Crystal  System  Method  Remark  (+/−) charge transition level below the CBM [eV]
F occupying the oxygen site in a-InGaZnO$_{4}$  at an O site originally bonded to Ga at 2.02 Å, In at 2.11 Å, In at 2.16 Å, In at 2.29 Å  DFT-r2SCAN  a learned potential made the glass; not checked against measurements; one site in one model; in a larger cell the conduction band may take its electrons  -1.60